{"formula": "AlPt7", "sg": "Fm-3m, no. 225", "xc": "PET-MAD-S 1.6 (machine-learned potential)", "wavenumber of the lowest-lying optical phonon at the Brillouin zone centre (negative if imaginary) [cm^-1]": 34.76}
{"formula": "CuRhHfSi2", "sg": "I-4m2, no. 119", "xc": "r2SCAN", "remark": "without LO-TO splitting", "highest optical phonon frequency at Γ [cm^-1]": 527}